Computed values

Compound, System, Functional, Shortest Al_ads–Cu_surf bond distance [Å]
dimethylaluminium chloride adsorbed on adsorbate-free Cu(100), molecularly adsorbed at 0.99 per nm², vdW-DF2, 2.71